{"compound": "amorphous Ga-Zn mixed oxide with a molar Ga-to-Zn ratio of 1:5", "system": "Ga atom (bonded to 4 O; 3.96 Å from the defect) at an O vacancy (charge 0; the missing O was bonded to 4 Zn; nearest metals Zn at 1.6 Å, Zn at 1.7 Å, Zn at 1.7 Å, Zn at 1.9 Å and Zn at 3.7 Å)", "method": "r2SCAN", "remark": "not checked against measurements; a learned potential made the glass; with the core hole its sign may differ", "initial-state Ga 1s core-level shift (CLS) from the mean Ga binding energy in the defect-free film [eV]": 0.20, "Ga 1s binding energy shift in the initial-state approximation, relative to the same atom without the defect [eV]": 0.09}
{"compound": "quartz (silica)", "space_group": "P3221", "system": "cadmium dopant on a silicon site, in its lowest form at each charge", "method": "HSE06", "remark": "a doubtful state; depends on the cell's size; not checked against measurements", "pressure coefficient of ε(0/-1) − E_V [meV/GPa]": 228, "pressure coefficient of the depth of the (0/-1) charge transition level below the conduction band edge [meV/GPa]": -123}
{"compound": "reaction Mo(C6H6)* → Mo(cyclo[CCHCHCHCHCH])* + H* on Si-terminated hexagonal MoSi2(10-11)", "method": "RPBE//rev-vdW-DF2", "remark": "this method puts whole depositions too far uphill", "reaction energy for separately adsorbed reactants and products [eV]": 0.45}
{"compound": "gaseous RuCp(CO)", "system": "name: carbonyl(cyclopentadienyl)ruthenium", "method": "ωB97M-V//ωB97X-D3(BJ)", "ruthenium 4d content of the orbital containing the added electron in the relaxed negative ion [%]": 36, "ruthenium 5s content of the orbital containing the added electron in the relaxed negative ion [%]": 33, "carbon 2p content of the orbital containing the added electron in the relaxed negative ion [%]": 22, "proportion of the added electron's orbital lying outside the occupied shells of the free atoms at the optimized anion geometry [%]": 5, "√⟨r²⟩ of the excess-electron orbital at the anion's equilibrium structure [Å]": 2.0}
{"compound": "the gas-phase dissociation FeI2(CO)2⁺ (rearranged) → FeI2(CO) + CO⁺", "method": "ωB97M-V//ωB97X-D3(BJ)", "remark": "not checked against measurements; spin-contaminated", "dissociation energy D_0 [eV]": 6.13}
{"compound": "the aqueous cleavage of the Si-Si bond of SiF-Si under the dimer of a nine-atom cage cut from Si(100) and capped with H (a cluster model of silicon) by HF", "system": "3 further explicit waters, etchant at 1 mol/L, associative path", "method": "ωB97M-V/SMD//B3LYP-D4", "remark": "this method missed its lab check", "ΔG‡(25 °C, largest rise from reactants or any earlier minimum) [kJ mol⁻¹]": 81.8, "log10 of the per-bond transition state theory rate in s⁻¹ at 25 °C in 1 M etchant": -1.5, "log_10 of the per-bond second-order Eyring rate constant (M⁻¹ s⁻¹) at 25 °C in the dilute limit": -1.5}
{"compound": "NiAl", "space_group": "Pm-3m", "system": "off-center H on Ni's site", "method": "RPBE", "remark": "not checked against measurements", "defect formation energy relative to the lowest-energy H site at the Ni-rich limit where a native defect becomes spontaneous [eV]": 0.58, "defect formation energy relative to the lowest-energy H site at the Al-rich limit where a native defect becomes spontaneous [eV]": 0.00, "relative formation energy of H (most stable site = 0) at chemical potentials midway between the two limits [eV]": 0.13}
{"compound": "encounter complex for gas-phase conversion of Al(CH3)2Cl and SiH2Cl2 into AlH(CH3)Cl and SiHCl2CH3 by ligand exchange", "system": "singlet", "method": "ωB97X-D3(BJ)", "r_Si–C (bond formed during the reaction) [Å]": 4.14, "MBO of the Si–C bond that forms in the reaction": 0.00}
{"compound": "amorphous InGaZnO4 (a-InGaZnO4)", "system": "O atom (bonded to 1 In, 1 Ga and 1 Zn; 2.93 Å from the defect) at an O vacancy (charge 0; the missing O was bonded to 2 Ga and 1 Zn; nearest metals Ga at 1.6 Å, Ga at 1.6 Å, Zn at 2.0 Å, Zn at 3.8 Å and In at 3.8 Å)", "method": "r2SCAN", "remark": "not checked against measurements; a learned potential made the glass; with the core hole its sign may differ", "initial-state O 1s core-level shift (CLS) from the mean O binding energy in the defect-free film [eV]": -0.17, "O 1s binding energy shift in the initial-state approximation, relative to the same atom without the defect [eV]": 0.01}
{"compound": "OH/H-terminated Ge(100)-(2×1) (one of each per dimer, all OH on the same side of the dimer row)", "system": "C atom (in C3H9Si; bonded to 3 H and Si; one of 3 alike) of reacted SiMe3Cl (split into C3H9Si (on O) and Cl (with no bond to the surface)), coverage 0.78 per nm²", "method": "HSE06 ΔSCF on r2SCAN+rVV10 geometries", "remark": "not checked against measurements; other products may be lower", "C 1s core-level shift with respect to C bound to 3 H and Si in gaseous trimethylchlorosilane [eV]": -1.01}
{"compound": "Ge in place of one Si atom in the top plane of the Co/Si-terminated CoSi2(110) surface", "method": "rev-vdW-DF2", "height of Ge relative to the top atomic plane of the clean surface [Å]": 0.22, "Δr(Ge) relative to the lattice site [Å]": 0.29, "distance between Ge and the closest Co atom [Å]": 2.42, "distance between Ge and the closest Si atom [Å]": 2.57, "net charge on germanium (Bader partitioning) [e]": 0.11, "maximum displacement of the host atoms [Å]": 0.03}
{"compound": "gaseous Ti(O)H⁺", "system": "singlet, cation of: hydridooxotitanium", "method": "ωB97X-D3(BJ)", "harmonic vibrational frequency of mode 1 of 3 (ascending order) [cm⁻¹]": 640, "harmonic vibrational frequency of mode 2 of 3 (ascending order) [cm⁻¹]": 1209, "harmonic vibrational frequency of mode 3 of 3 (ascending order) [cm⁻¹]": 1913}